Computed values

At the r²SCAN level, face-centered cubic niobium (remark: doubtful: it includes the strain energy of another functional's geometry) shows an E − E_bcc of 326.2 meV/atom.
According to r²SCAN, face-centered cubic molybdenum (remark: doubtful: it includes the strain energy of another functional's geometry) has an E − E_bcc of 474.5 meV/atom.
According to MACE-MPA-0 (machine-learned potential), copper (Cu) (space group Fm-3m, no. 225) has an E − E_bcc of -35.49 meV/atom.
According to WC, hcp Ta (space group P63/mmc) (remark: doubtful: it includes the strain energy of another functional's geometry) has an E − E_bcc of 287.6 meV/atom.